Calculated properties

With GGA-PBEsol, we obtain for rhombohedral Pt$_6$SnPb$_5$ (space group R32) a density of states within about 0.4 eV of the Fermi level of 0.442 states/eV per atom, a shear modulus (Hill average) of 34.35 GPa, a Young's modulus (Hill average) of 93.91 GPa, a highest zone-centre vibration of the computed cell of 172.7 cm⁻¹, an energy of mixing from PtSn and PtPb in the P63/mmc structure of 0.836 meV/atom and a Poisson's ratio (Hill average) of 0.367.
Calculations on CrAuSe4 (space group P2/m) with PBEsol+SOC yield a density of states within about 0.4 eV of the Fermi level of 0.237 states/eV per atom, a largest spin moment on one atom of 2.840 μB and a largest orbital moment on one atom, in size of 0.012 μB.
With rVV10, we obtain for triclinic HfSnSe$_4$ (space group P$\bar{1}$) a density of states within about 0.4 eV of the Fermi level of 0.364 states/eV per atom and a highest zone-centre vibration of the computed cell of 210.3 cm⁻¹.
Calculations on cubic Nb$_3$Ir (space group Pm$\bar{3}$n) with r²SCAN yield a density of states within about 0.4 eV of the Fermi level of 0.697 states/eV per atom, a shear modulus (Hill average) of 110.9 GPa, a Young's modulus (Hill average) of 287.5 GPa, an elastic constant C11 of 446.9 GPa, an elastic constant C12 of 129.1 GPa and an elastic constant C44 of 86.87 GPa.
With HSE, we obtain for trigonal LaInSi$_2$ (space group P$\bar{3}$m1) a density of states within about 0.4 eV of the Fermi level of 0.248 states/eV per atom.
With r²SCAN, we obtain for Ca2Fe4B4ON (space group Cmmm) a density of states within about 0.4 eV of the Fermi level of 0.378 states/eV per atom, a spin polarisation near the Fermi level of -20.10 % and a largest spin moment on one atom of 1.752 μB.
Calculations on orthorhombic Nb$_2$V$_3$Zn (space group Amm2) with r²SCAN yield a density of states within about 0.4 eV of the Fermi level of 1.084 states/eV per atom, a highest zone-centre vibration of the computed cell of 286.8 cm⁻¹ and an energy of mixing from V5Zn and Nb5Zn in the Cmmm structure of 44.66 meV/atom.
With TPSS, we obtain for Pd5Pt3Si4 (space group I-42m) a density of states within about 0.4 eV of the Fermi level of 0.372 states/eV per atom and an energy of mixing from Pt2Si and Pd2Si in the I4/mmm structure of -17.21 meV/atom.
With LDA+SOC, we obtain for tetragonal Ru$_2$Ni$_4$AlGe$_5$ (space group I4/mmm) a density of states within about 0.4 eV of the Fermi level of 0.420 states/eV per atom.
With WC+SOC, we obtain for tetragonal PtAu (space group P4/mmm) ((3,3) superlattice) a density of states within about 0.4 eV of the Fermi level of 0.828 states/eV per atom.
With HSE, we obtain for B1 zirconium carbide a density of states within about 0.4 eV of the Fermi level of 0.095 states/eV per atom.
With GGA-PBEsol, we obtain for trigonal Nb$_5$VCN$_5$ (space group P3m1) a density of states within about 0.4 eV of the Fermi level of 0.313 states/eV per atom, a shear modulus (Hill average) of 207.3 GPa, a Young's modulus (Hill average) of 513.4 GPa, an elastic constant C11 of 570.0 GPa, an elastic constant C12 of 218.9 GPa and an elastic constant C13 of 140.1 GPa.
Calculations on tetragonal MgZn$_3$Zr$_4$Rh$_4$ (space group I4mm) (-2.4% axial strain along [001] at fixed cross-section) with HSE yield a density of states within about 0.4 eV of the Fermi level of 0.431 states/eV per atom, an energy relative to the unstrained cell of 5.896 meV/atom and a uniaxial stress, positive in tension of -5.000 GPa.
With r²SCAN, we obtain for Ni5PtB6 (space group Cm) a density of states within about 0.4 eV of the Fermi level of 0.274 states/eV per atom, a highest zone-centre vibration of the computed cell of 780.1 cm⁻¹ and an energy of mixing from PtB and NiB in the R-3m structure of -7.266 meV/atom.
Calculations on monoclinic La$_3$PSe$_2$ (space group C2/m) with HSE yield a density of states within about 0.4 eV of the Fermi level of 0.374 states/eV per atom.
With DFT-LDA, we obtain for monoclinic Ag$_2$W$_3$Mo$_3$O$_{16}$ (space group C2) a density of states within about 0.4 eV of the Fermi level of 0.201 states/eV per atom.